Computed values

formula & symmetry & functional & remark & energy of mixing from TiTe2 and TiS2 in the R3m structure [meV/atom] \\
\hline
Ti3Te4S2 & P1 & HSE06+D3(BJ) & doubtful: the cell and its end members may not have kept one structure & 9.845 \\